Simulation summary

We ran HSE06+D3 on Te2O2SeS in Pm, No. 6 (biaxially strained by +1% in the (001) plane) and found that its longest distance from S to its first shell of neighbours is 2.494 Å.
We ran DFT (PBEsol) on NaSbSe$_2$ in No. 166 and found that its shear modulus (Hill average) is 23.07 GPa, its Young's modulus (Hill average) is 57.92 GPa, its elastic constant C11 is 81.58 GPa, its elastic constant C12 is 23.47 GPa and its elastic constant C13 is 24.40 GPa.
We ran PET-OMat-S (machine-learned potential) on Cs2RbRhO6 in Fm-3m (remark: without LO-TO splitting) and found that its highest zone-center phonon frequency is 630 cm⁻¹.
When MnNaO$_6$Si$_2$ pyroxene (alternating spin-up and spin-down (001) planes) is calculated with DFT (PBEsol), the largest spin moment on one atom is 3.568 μB and the energy relative to the ferromagnetic start is -10.12 meV per Mn atom.
When AgAuCl$_6$Cs$_2$ in No. 139 is calculated with optB88-vdW, the calculated band gap is 0.51 eV.
When Ga$_2$NiRuZr$_8$ in No. 89 is calculated with AM05 (remark: doubtful: the average over energy may be far from the value at the Fermi level itself, and can even change the other way), the density of states within about 0.4 eV of the Fermi level is 1.241 states/eV per atom.
We ran DFT (PBEsol) on C$_3$Hf$_5$TaV in No. 156 and found that its net magnetic moment is 0.10 μB per atom.
We ran DFT (PBEsol) on Au$_5$Cr in No. 12 (uniaxial strain ∥ [001]: -2%) and found that its longest distance from Au to its first shell of neighbours is 2.914 Å and its mean transverse strain is 0.770 %.